r2SCAN+rVV10 gives NiGa₂Se₄ (#164) a centre of gravity of the occupied Se 4p states with respect to the top of the valence band of -3.43 eV. r2SCAN+rVV10 predicts that K2PbCdI6 (R3) has a centre of gravity of the occupied Cd 4d states with respect to the top of the valence band of -7.91 eV, a per-atom electron population of the occupied I(5p) states of 5.5 and a centre of gravity of the occupied I 5p states with respect to the top of the valence band of -1.26 eV. r2SCAN+rVV10 gives TlHg₂InBr₈ (#2) a centre of gravity of the occupied In 5s states with respect to the top of the valence band of -6.01 eV, a per-atom electron population of the occupied In(5p) states of 1.5, a per-atom electron population of the occupied Br(4p) states of 5.4 and a centre of gravity of the occupied Br 4p states with respect to the top of the valence band of -1.76 eV. r2SCAN+U predicts that CsPuVI₆ (#149) has a centre of gravity of the occupied V 3d states with respect to the top of the valence band of -0.67 eV, a per-atom electron population of the occupied I(5p) states of 5.4 and a centre of gravity of the occupied I 5p states with respect to the top of the valence band of -1.86 eV.